Simulation summary

[PBEsol+DMFT] Co5W (Amm2, orthorhombic), using the WIr5 cell parameters: computed Eg = 0.00 eV
[HSE06] In2CuAgS4 (Ama2, orthorhombic): computed Eg = 0.54 eV
[WC] Al12Pt3Co (P4/mmm, tetragonal), (001)-plane biaxial strain: -0.75%: computed Eg = 0.00 eV
[PBEsol] FeCuSr2O3Se (P4/nmm, tetragonal), using the Ca2CuFeO3Se cell parameters: computed Eg = 0.00 eV
[HSE06] TiBaAs2O8 (C2/m, monoclinic): computed Eg = 4.39 eV
[r²SCAN] ordered CdGe0.5Si0.5As2 (I-42m, tetragonal), using the Cd2SnSiAs4 cell parameters: computed Eg = 0.00 eV
[revPBE0] MnPdPtO6 (P-31c): computed Eg = 3.11 eV
[PBEsol] MnBaNa2P2O8 (P-3m1, trigonal): computed Eg = 2.08 eV
[HSE06] Mn4TaTi3 (Pmmm, orthorhombic): computed Eg = 0.00 eV
[HSE06] Zn3Cd2MgTe6 (Pmm2, orthorhombic): computed Eg = 1.96 eV
[PBEsol] CuGe4Se3Te2 (I4mm, tetragonal), at p = 2 GPa: computed Eg = 0.00 eV
[HSE06] Hg2Ag3CuSi2S8 (P1, triclinic), at p = 0.5 GPa: computed Eg = 1.70 eV
[LDA] Al5Pt4Ir (P4/mmm, tetragonal): computed Eg = 0.00 eV
[PBEsol] Al4RhNi (P3m1, trigonal): computed Eg = 0.00 eV
[MS2] MnBaP (P4/nmm, tetragonal): computed Eg = 0.00 eV
[GW (G0W0@HSE06)] ordered PbSr0.5Ca0.5Se2 (P2/m, monoclinic): computed Eg = 2.34 eV
[rev-vdW-DF2] Sn3CuO4 (P4mm, tetragonal), +2% (001) biaxial strain, out-of-plane dimension fixed: computed Eg = 0.00 eV
[r²SCAN] ordered Rb0.5Na2.5As (Immm, orthorhombic), +1% (010) biaxial strain, out-of-plane dimension fixed: computed Eg = 0.21 eV
[AM05] Ti3Pb5 (Pmmm): computed Eg = 0.00 eV
[LDA+U] Sm2CN2O2 (P-3m1, trigonal): computed Eg = 1.85 eV
[HISS] SrNi2Ga2 (P4/nmm): computed Eg = 0.00 eV
[HSE06] TaCo2Si2 (I4/mmm, tetragonal), (100)-plane biaxial strain: +2.4%: computed Eg = 0.00 eV
[PBEsol] D1a Ni4W, +1.2% strain applied along the [110] axis: computed Eg = 0.00 eV
[PBEsol] Pd2GdP2 (I4/mmm, tetragonal), using the GdNi2P2 cell parameters: computed Eg = 0.00 eV
[PBEsol] CeRhIn (P-62m), +1.5% biaxial strain in the (0001) plane, other dimensions held: computed Eg = 0.00 eV
[PBE0] SrHfGe2O6 (F-43m), on the lattice of SrHfPb2O6: computed Eg = 3.87 eV
[HSE06+D3] nitrogen dioxide (P-1, triclinic), at p = 4.5 GPa: computed Eg = 3.88 eV
[MS2] GeCl2F2 (Fdd2, orthorhombic): computed Eg = 5.04 eV
[HSE06+D3] BiTe2I4 (P-1, triclinic): computed Eg = 1.15 eV
[HSE06] MgHgZn3S5 (Imm2), on the lattice of MgHgZn3Se5: computed Eg = 1.96 eV
[LAK] AgRb2F5 (P4/mmm, tetragonal), -1% strain applied along the [100] axis: computed Eg = 0.00 eV
[HSE06] NbAl4C5 (I4/m, tetragonal), using the Hf4NbC5 cell parameters: computed Eg = 0.00 eV